We ran r²SCAN + spin-orbit coupling on n-type carriers in stannite Cu2CdGeSe4 (remark: The undoped crystal's own electrons and holes change the coefficient by 10 μV/K or more up to 10¹⁸ per cm³ at 600 K and up to 10¹⁹ at 900 K, and the second set's often at heavier doping and lower temperature too. Those values hang on the gap, and on giving electrons and holes the same relaxation time. r2SCAN usually makes a gap too narrow. HSE06 gives these bands a gap of 0.82 eV) and found that its highest power factor over relaxation time (with a coefficient of at least 100 microvolt per K, 300 K) is 0.64 ×10¹⁰ W/(m K² s) and its highest power factor over relaxation time (with a coefficient of at least 100 microvolt per K, 600 K) is 2.3 ×10¹⁰ W/(m K² s).

When holes in I2 Yb1 [P-3m1] is calculated with r²SCAN + spin-orbit coupling (remark: The undoped crystal's own electrons and holes change the coefficient by 10 μV/K or more up to 10¹⁹ per cm³ at 300 K, up to 10²¹ at 600 K and up to 10²¹ at 900 K, and the second set's often at heavier doping and lower temperature too. Those values, of which some even have their sign reversed, hang on the gap, and on giving electrons and holes the same relaxation time. r2SCAN usually makes a gap too narrow. HSE06 gives these bands a gap of 2.43 eV; The holes are so heavy that they may hop rather than move in bands, which the calculation assumes), the highest power factor over relaxation time (300 K) is 3.1 ×10¹⁰ W/(m K² s).

When n-type carriers in Al5 Sb3 Te3 [Pmm2] is calculated with HSE06 + spin-orbit coupling, the highest power factor over relaxation time (with a coefficient of at least 100 microvolt per K, 300 K) is 14 ×10¹⁰ W/(m K² s).

When electrons in Ca4SbAsO [I4mm] is calculated with HSE06 + spin-orbit coupling, the highest power factor over relaxation time (300 K) is 2.8 ×10¹⁰ W/(m K² s), the highest power factor over relaxation time (600 K) is 9.4 ×10¹⁰ W/(m K² s) and the highest power factor over relaxation time (900 K) is 21 ×10¹⁰ W/(m K² s).

When n-type carriers in Ag1 I2 Tl1 [I4/mcm] is calculated with r²SCAN + spin-orbit coupling, the highest power factor over relaxation time (300 K) is 3.2 ×10¹⁰ W/(m K² s), the highest power factor over relaxation time (600 K) is 9.2 ×10¹⁰ W/(m K² s) and the highest power factor over relaxation time (900 K) is 17 ×10¹⁰ W/(m K² s).

We ran HSE06 + spin-orbit coupling on holes in ordered Sc0.125Al0.875N [Cm] and found that its highest power factor over relaxation time (300 K) is 14 ×10¹⁰ W/(m K² s), its highest power factor over relaxation time (600 K) is 22 ×10¹⁰ W/(m K² s) and its highest power factor over relaxation time (900 K) is 25 ×10¹⁰ W/(m K² s).

We ran HSE06 + spin-orbit coupling on n-type carriers in O2 Sr1 [C2/c] and found that its highest power factor over relaxation time (300 K) is 34 ×10¹⁰ W/(m K² s), its highest power factor over relaxation time (600 K) is 77 ×10¹⁰ W/(m K² s) and its highest power factor over relaxation time (900 K) is 110 ×10¹⁰ W/(m K² s).

We ran HSE06 + spin-orbit coupling on n-type carriers in Ag2 Cd1 Sn1 Te4 [I-42m] and found that its highest power factor over relaxation time (300 K) is 3.5 ×10¹⁰ W/(m K² s), its highest power factor over relaxation time (600 K) is 11 ×10¹⁰ W/(m K² s) and its highest power factor over relaxation time (900 K) is 20 ×10¹⁰ W/(m K² s).

We ran HSE06 + spin-orbit coupling on holes in rhombohedral CuScO2 and found that its highest power factor over relaxation time (300 K) is 46 ×10¹⁰ W/(m K² s), its highest power factor over relaxation time (600 K) is 74 ×10¹⁰ W/(m K² s) and its highest power factor over relaxation time (900 K) is 90 ×10¹⁰ W/(m K² s).

When holes in β-PrZnPO is calculated with HSE06, the highest power factor over relaxation time (300 K) is 11 ×10¹⁰ W/(m K² s), the highest power factor over relaxation time (600 K) is 21 ×10¹⁰ W/(m K² s) and the highest power factor over relaxation time (900 K) is 31 ×10¹⁰ W/(m K² s).

When holes in K3Rh(C2O4)2Cl2·4H2O [C2/m] is calculated with HSE06 + spin-orbit coupling (remark: The holes are so heavy that they may hop rather than move in bands, which the calculation assumes), the highest power factor over relaxation time (300 K) is 3.5 ×10¹⁰ W/(m K² s), the highest power factor over relaxation time (600 K) is 3.6 ×10¹⁰ W/(m K² s) and the highest power factor over relaxation time (900 K) is 4.3 ×10¹⁰ W/(m K² s).

We ran r²SCAN + spin-orbit coupling on n-type carriers in S3 Sb3 Se1 [P-1] (remark: The undoped crystal's own electrons and holes change the coefficient by 10 μV/K or more up to 10²¹ per cm³ at 300 K, up to 10²¹ at 600 K and up to 10²¹ at 900 K, and the second set's often at heavier doping and lower temperature too. Those values, of which some even have their sign reversed, hang on the overlap, and on giving electrons and holes the same relaxation time. r2SCAN can close a real gap. HSE06 gives these bands no gap) and found that its highest power factor over relaxation time (300 K) is 0.0082 ×10¹⁰ W/(m K² s), its highest power factor over relaxation time (600 K) is 0.084 ×10¹⁰ W/(m K² s) and its highest power factor over relaxation time (900 K) is 0.28 ×10¹⁰ W/(m K² s).